Simulation summary

| Formula | System | Method | Remark | Result |
|---|---|---|---|---|
| amorphous SiO2 with 4.1 OH per nm² | reaction O-H* + O-La(C5H5)2* → (O)2La(C5H5)* + CpH (later ligand exchange; following O-H* + LaCp3 → O-La(C5H5)2* + CpH; the grafted La is bonded to one O and two OH of the surface), 1.45 nm² cell | r2SCAN+rVV10 | one patch of a glass that a learned potential made | ZPE correction to E_a -0.17 eV; zero-point vibrational energy correction to the reaction energy with the products separated -0.05 eV |
| amorphous Al2O3 with 7.2 F/nm² | ligand transfer F* + Zn(CH3)2 → CH3* + ZnF(CH3), which hands CH3 to a top Al atom (originally bonded to 2 O and 2 F), surface unit cell of 1.11 nm² | r2SCAN+rVV10 | one patch of a glass that a learned potential made; the surface is metastable, as it has a lower form | zero-point vibrational energy correction to the barrier from the adsorbed state 0.00 eV; ΔZPE‡ (separated reactants → TS) 0.03 eV; zero-point vibrational energy correction to the adsorption energy before reaction 0.03 eV; difference in zero-point vibrational energy between the separated products and the separated reactants 0.01 eV |
| dimerized Ge(100)-(2×1) with one terminal Ge-Br bond per dimer atom | etch step (*Ge)2GeBr2 + H2O(g) → (*Ge)GeBr2(OH) + *GeH (H2O breaking the Ge-Ge back bond; once the site has reacted with 1 Br2), 1.28 nm² supercell | r2SCAN+rVV10 | includes the strain of a crowded layer; one ligand starts as a bridge to another atom; other bonds change too; the saddle covers only a later part of the step | ZPE(TS) − ZPE(adsorbed reactant) -0.14 eV; zero-point correction to the barrier measured from the separated reactants -0.07 eV |
| Si(100)(2×1)-Cl, one Cl atop each dimer atom | etch step (*Ge)SiCl3 + *Si-Cl → *Ge-*Si + SiCl4(g), where the two that stay were already bonded before the step (SiCl4 leaving, with a neighbour's Cl; once the site has reacted with 2 Cl2; Ge in place of two of the site's Si neighbours), surface unit cell of 1.18 nm² | r2SCAN+rVV10 | includes the strain of a crowded layer | ZPE correction to E_a -0.03 eV; zero-point contribution to ΔE_rxn to the separated products -0.03 eV |